First-principles data

| Crystal | Symmetry | Case | Functional | Remark | Substitution energy [eV] |
|---|---|---|---|---|---|
| AlB2 | P6/mmm | As substituting for Al, 1 in 18 | MS0 | doubtful: it includes the strain energy of another functional's geometry | 2.64 |
| PPd5Zn | P4/mmm | Cl_P, 1 out of 4 | DFT-HSE06 | - | 3.32 |
| CaSn2 | R-3m | Cd_Sn (6-fold site), 1 out of 16 | DFT-PBEsol | - | 0.27 |
| Ge2Si7Sn3 | P3m1 | Al_Si (site 7 of 7), 1 out of 21 | SevenNet-0 (machine-learned potential) | - | 0.01 |
| Cu3Pd5 | Cmmm | Au_Cu (next to 2 Cu and 10 Pd), 1 out of 12 | r2SCAN+SOC | doubtful: it includes the strain energy of another functional's geometry | 0.05 |
| Cu3Pd2 | C2/m | Li_Pd, 1 out of 12 | DFT-PBEsol | - | -0.29 |
| AlB2-type CrB2 | P6/mmm | Ti substituting for Cr, 1 in 8 | SevenNet-0 (machine-learned potential) | - | -2.41 |
| C3Nb4TaV | P3m1 | Si_C (next to 3 Nb and 3 V), 1 out of 12 | DFT (LDA) | doubtful: it includes the strain energy of another functional's geometry | 2.53 |